DFT results

Compound, Symmetry, Method, Remark, Result
CsFeVSe4, I-4, r2SCAN meta-GGA, -, max. atomic moment 3.29 μB; spontaneous magnetization 0.00 T; min(E_non-FM) − EFM -10.6 meV per magnetic atom
Li5Al2Cr3O10, P-1, DFT (PBE), -, max. atomic moment 2.32 μB; spontaneous magnetization 0.20 T; min(E_non-FM) − EFM -91 meV per magnetic atom
Gd3Ni3Bi4, I-43d, r2SCAN meta-GGA, the magnetic order is undecided, max. atomic moment 7.10 μB; spontaneous magnetization 0.36 T; absolute spin polarisation at the Fermi level 7 %; min(E_non-FM) − EFM -11 meV per magnetic atom
Mn2CoGe2, Amm2, r2SCAN meta-GGA, -, max. atomic moment 3.49 μB; spontaneous magnetization 1.26 T; absolute spin polarisation at the Fermi level 27 %; min(E_non-FM) − EFM 36 meV per magnetic atom
TlMnTe2, R-3m, r2SCAN meta-GGA, -, max. atomic moment 4.21 μB; spontaneous magnetization 0.41 T; absolute spin polarisation at the Fermi level 85 %; min(E_non-FM) − EFM 70 meV per magnetic atom
SrFeAlO4, P6_3, r²SCAN+U, -, max. atomic moment 3.72 μB; spontaneous magnetization 0.00 T; min(E_non-FM) − EFM -4 meV per magnetic atom
FeNbSe2, P3m1, r²SCAN+rVV10, -, max. atomic moment 1.60 μB; spontaneous magnetization 0.00 T; min(E_non-FM) − EFM -22 meV per magnetic atom
ScMnCo4, Cmmm, r2SCAN meta-GGA, -, max. atomic moment 3.38 μB; spontaneous magnetization 1.37 T; absolute spin polarisation at the Fermi level 56 %; min(E_non-FM) − EFM 126 meV per magnetic atom